Within HSE06 ΔSCF on r²SCAN+rVV10 geometries, a Hf atom (bonded to 4 Cl, and to 2 O of the surface) of intact adsorbed HfCl4 on amorphous HfO₂ with 6.7 OH groups/nm² (adsorbed at a surface density of 0.84 × 10¹⁴ per cm²) (remark: its lab check passed, but had no case like this; one small patch, and a learned potential made the glass; its calibration, in a metal, may not carry over; less sure for a transition metal in a compound) is found to have a core-level Hf 4f7/2 binding energy (from the vacuum level of the adsorbate-free surface, calibrated to one measured line) of 21.80 eV.